Simulation summary

AlAu5Pd6 (Immm), neutral gold vacancy (site 2 of 3), 24-atom cell
functional: optPBE-vdW
average DOS within approximately ±0.4 eV of the Fermi level: 0.481 states/eV per atom